Formula  Space group  System  Functional  Result  experiment
Sn₂PtS₂Se₄  P3m1  point defect V_S⁰ (next to 3 Sn), calculated in a cell of 36 atoms  N12-SX  theoretical largest energy gap near the Fermi level 1.078 eV; theoretical E_LUMO − E_HOMO 1.078 eV  -
YAlO₃ perovskite  -  point defect H_O (5-fold site), 8.33% H substitution  SOGGA  theoretical largest energy gap near the Fermi level 3.905 eV; theoretical E_LUMO − E_HOMO 0.371 eV  -
Mg₂Zn₂Se₃Te  Cm  point defect V_Te⁰, calculated in a cell of 32 atoms  DD-r2SCANH  theoretical largest energy gap near the Fermi level 2.882 eV; theoretical E_LUMO − E_HOMO 2.882 eV  -
MgHg₂Zn₂Se₅  I4̄m2  point defect Cu_Zn, substituted fraction x = 1/10  HSE06  theoretical largest energy gap near the Fermi level 0.690 eV; theoretical E_LUMO − E_HOMO 0.341 eV; net spin magnetic moment per cell 1 μB; maximum site-projected spin moment 0.425 μB  -
Ba₅B₄O₁₀F₂  C2/c  point defect Si_B (site 2 of 2), substituted fraction x = 1/8  HSE06  theoretical largest energy gap near the Fermi level 2.639 eV; theoretical E_LUMO − E_HOMO 2.639 eV; net spin magnetic moment per cell 1 μB; maximum site-projected spin moment 0.087 μB  -
Y₃ScO₆  R3̄  point defect Ag_Y, substituted fraction x = 1/12  r²SCAN  theoretical largest energy gap near the Fermi level 3.633 eV; theoretical E_LUMO − E_HOMO 0.906 eV  -
ScTaCo2Bi2  Pmn21  -  mBJ  theoretical largest energy gap near the Fermi level 0.773 eV; theoretical E_LUMO − E_HOMO 0.773 eV  -
anatase TiO2  I41/amd  -  BEEF-vdW  theoretical largest energy gap near the Fermi level 2.091 eV; theoretical E_LUMO − E_HOMO 2.091 eV  band gap = 3.2 eV (anatase)